[rev-vdW-DF2] cyclic fragment cyclo[CH2CH2CH2CH2CH2CH2] adsorbed on Si-terminated MoSi2(112) in its tetragonal form (remark: this method missed its lab check): energy of adsorption (negative = exothermic) = -0.46 eV, formation energy relative to CH4(g) and H2(g) = 3.35 eV